Calculated properties

crystal, space group, case, theory, remark, result
LaAu2Ge2, P4/nmm, "neutral La-on-Au antisite (5-fold site), 30-atom cell", r2SCAN, -, density of states within about 0.4 eV of the Fermi level 0.358 states/eV per atom
GeSi5, R3, "neutral Si vacancy (site 5 of 6), 48-atom cell, Si-rich", HSE06, doubtful: it includes the strain energy of another functional's geometry, formation energy 4.2 eV
Ca-Ag-Zn compound Ca5Ag4Zn, No. 123, "(1 0 1) slab, 14.3 Å thick", r2SCAN, -, surface energy 0.8 J/m2
δ-Al3Ni2, -, "Bi substituting for Al (6-fold site), 1 in 18", PBEsol, -, substitution energy 2.5 eV
ordered Hg0.6Zn0.4Te, No. 119, "(1 0 0) slab, 8.9 Å thick", HSE06, -, surface energy 0.2 J/m2
ScSe2, -, "Ti substituting for Sc in a sheet, 1 in 12", PBEsol, -, electron affinity 5.0 eV
CoSeS, P213, "(001) surface, 8.3 Å film", vdW-DF-cx, -, work function 4.6 eV
Ir-Ag-Zn compound IrAg2Zn8, No. 71, "(0 0 1) slab, 5.7 Å thick", r2SCAN, -, mean distance to the nearest neighbour 2.577 Å; distance between the film's outermost nuclei 4.541 Å; shortest distance between two atoms 2.565 Å